First-principles data

Crystal & Symmetry & System & Theory & Remark & Result \\
\hline
fcc Cu & - & vanadium at a substitutional site, 12.5% V doping & TM & - & N(E) within ~0.4 eV of E$_F$ 0.578 states/eV per atom; spin polarization near the Fermi level 31.43 %; net spin magnetization integrated over the cell 2.841 Bohr magnetons; maximum atom-resolved spin moment 2.042 Bohr magnetons \\
TiTaW & P3m1 & (11-20) surface, 9.0 Å film & PBEsol & - & surface energy σ 2.61 J/m2 \\
CdMg$_2$Se$_5$Zn$_2$ & No. 44 & Sb dopant on a Se site (SbSe) (next to 3 Mg and 1 Zn), 10% Sb doping & LDA & doubtful & net spin magnetization integrated over the cell 0.317 Bohr magnetons; maximum atom-resolved spin moment 0.066 Bohr magnetons \\
Mg3ZnAl3 & P63/m & Sn substituting for Al, 1 in 12 & LDA & - & N(E) within ~0.4 eV of E$_F$ 0.393 states/eV per atom \\
Al$_3$Co$_2$Cu & No. 123 & (110) facet, 10.0 Å thick & r2SCAN & - & net magnetization 0.15 μ_B/atom \\
AlMg$_3$Y$_3$Zn$_2$ & No. 189 & - & LDA & doubtful: it includes the strain energy of another functional's geometry & enthalpy of formation -0.26 eV atom⁻¹ \\
Br$_6$GePb$_2$ & No. 162 & freestanding sheet, 4L & HSE03 & - & CBM effective mass 0.34 mₑ \\
L12 InPt$_3$ & No. 221 & W dopant on an In site (WIn), 1 in every 8 substituted & PET-MAD-S 1.6 (machine-learned potential) & - & ΔE$_{sub}$ -0.04 eV \\